DFT results

Ca2In [I4/mmm] by r2SCAN meta-GGA -> ρ(300 K) 27.0 μΩ cm
Ga3AlN3As [Pm, monoclinic], at the lattice parameters of In3AlN3As by SOGGA11 -> theoretical band gap 0.00 eV
SrIn2Se4 [I422, tetragonal], at the lattice parameters of CaIn2Se4 by r2SCAN meta-GGA -> theoretical E_g^dir 2.385 eV
Cs2O8IBr [I-4m2], +1.5% biaxial strain in the (001) plane, other dimensions held by DFT (PBEsol) -> strain energy 0.990 meV/atom, mean in-plane stress σ_∥ (positive = tensile) 0.477 GPa
Pt3Rh [Pm-3m, cubic] by BEEF-vdW (remark: doubtful) -> average Fermi velocity 2.857 10⁵ m/s
TlCdRhCl6 [P312] by HSE06 hybrid DFT -> lattice parameter a 6.545 Å, unit-cell parameter c 7.107 Å, crystallographic density D_x 3.983 g/cm^3, mean nearest-neighbour (NN) spacing 2.478 Å
MgHfAs2 [R-3m, rhombohedral] by r2SCAN meta-GGA -> volume per atom 20.5 Å3/atom
KTlIn2F4 [Pm] by r2SCAN meta-GGA -> formation energy per atom -2.13 eV/atom